Calculated properties

compound  case  functional  remark  work function of the adsorbate-covered surface [eV]
adsorbate-free Ir(111)  intact adsorbed NH, coverage 0.98 × 10¹⁴ cm⁻²  r2SCAN on r2SCAN+rVV10 geometries  -  5.20
Mo(110) surface with a 1/2 ML (2×1) oxygen overlayer in threefold sites  adsorbed product of the step Ti(NMe2)4 → Ti(NMe2)3* + NMe2*, coverage 0.89 × 10¹⁴ cm⁻²  r2SCAN on r2SCAN+rVV10 geometries  the product may have lower forms  3.58
Ru(0001), with a full layer of H in fcc hollows  reacted butanal (turned into C4H9O (with H from the slab, on Ru)), coverage 0.99 per nm²  r2SCAN on r2SCAN+rVV10 geometries  other products may be lower  4.35
pristine NiAl (110) facet  intact adsorbed NH2, coverage 1.08 × 10¹⁴ cm⁻²  r2SCAN on r2SCAN+rVV10 geometries  -  4.36
pristine TiN (100) facet  reacted Cl2 (split into 2 × Cl (on Ti)), coverage 0.86 × 10¹⁴ cm⁻²  r2SCAN on r2SCAN+rVV10 geometries  other products may be lower  4.31
pristine RuAl (110) facet  intact adsorbed BMe3, coverage 1.00 × 10¹⁴ cm⁻²  r2SCAN on r2SCAN+rVV10 geometries  -  4.25